Computed values

We ran MACE-MPA-0 (machine-learned potential) on Si4Se5S (C2/m) (remark: doubtful: it relaxed to a cell whose proportions differ from the given one's by over 8%) and found that its lowest optical phonon at the zone centre (negative if imaginary) is -135.6 cm⁻¹.
We ran TASK on BiF3 (P63/mmc) and found that its mean electron mass is 2.01 electron masses.
When a sheet of WS2 (+0.5% biaxial strain in its plane) is calculated with WC (remark: without LO-TO splitting), the top optical phonon is 433 cm⁻¹.
We ran r2SCAN+D3(BJ) on monoclinic HfPt₂S₆ (No. 12) and found that its energy of formation is -0.9 eV per atom.
We ran GW (G₀W₀@PBEsol) on triclinic CuAgP₂O₄ (No. 1) and found that its calculated band gap is 4.1 eV.
When Cs2FeF5 (P4/mmm) is calculated with r2SCAN+rVV10, the net moment is 0.0 μB per atom.
When monoclinic Hf₃Ti₂S₅Se₅ (No. 8) (-1% (010) biaxial strain) is calculated with BEEF-vdW, the energy relative to the unstrained cell is 1.184 meV/atom and the mean in-plane stress, positive in tension is -0.674 GPa.
When cubic Ba₂FeH₆ (No. 225) is calculated with r²SCAN, the hole mass (harmonic mean over directions) is 7.348 m_e and the median energy of the optical transitions is 7.250 eV.
When cubic TiCo₄Ni (No. 216) is calculated with r²SCAN (remark: doubtful), the bulk modulus is 193 GPa.
We ran DSH on monoclinic InGa₅Al₂As₈ (No. 5) (1.5 GPa) and found that its calculated band gap is 1.8 eV.
When tetragonal Ti₄Mn₂Ir₄NiPtAl₄ (No. 121) is calculated with MACE-MPA-0 (machine-learned potential), the volume is 14 Å³ per atom.
When Ta2IrAl5 (C2/m) is calculated with PET-OMat-S (machine-learned potential), the energy of formation is -0.3 eV per atom.
When SnSb3 (R-3m) is calculated with GGA-PBEsol, the volume is 29 Å³ per atom.
When Cs2ZnGeSe4 (P4/nbm) is calculated with r²SCAN, the mean electron mass is 0.55 electron masses.
We ran LDA on Ti4S5Te3 (P3m1) (on the lattice of Sn4S5Te3) and found that its calculated band gap is 0.0 eV.
When cubic ScMnIr₄ (No. 216) (with the lattice vectors of ScMnNi₄) is calculated with rMS-RPBEl, the net moment is 0.7 μB per atom.
We ran GGA-PBEsol on NaAlSiSe4 (I-4) (on the lattice of NaAlSiS4) (remark: doubtful) and found that its hole mass (harmonic mean over directions) is 1.331 m_e.
We ran WC on tetragonal BaCu₂O₂ (No. 141) and found that its mean electron mass is 0.34 electron masses.
When orthorhombic TaRh₃Co₃Al (No. 38) is calculated with MACE-MPA-0 (machine-learned potential), the energy of formation is -0.3 eV per atom.
When orthorhombic Y₂CuGe₆ (No. 38) is calculated with r²SCAN, the volume is 19 Å³ per atom.
We ran GGA-PBEsol on orthorhombic Fe₄PtNi (No. 65) and found that its volume is 12 Å³ per atom.
We ran MEAM (force field) on tetragonal Ni₂Al₃ (No. 139) (+2.4% strain applied along the [100] axis) and found that its energy relative to the unstrained cell is 0.479 meV/atom and its uniaxial stress, positive in tension is 0.669 GPa.
When SnHf2S5Te (P3m1) is calculated with r2SCAN+D3(BJ), the density is 6.028 g/cm³, the mean distance to the nearest neighbour is 2.608 Å, the lattice constant a is 3.586 Å, the lattice constant c is 18.89 Å and the mean distance from the Hf site to its 6 nearest neighbours is 2.637 Å.
When In2Ga5PAs6 (R3m) is calculated with r²SCAN, the lattice constant a is 4.071 Å, the lattice constant c is 70.17 Å, the density is 5.237 g/cm³ and the mean distance to the nearest neighbour is 2.466 Å.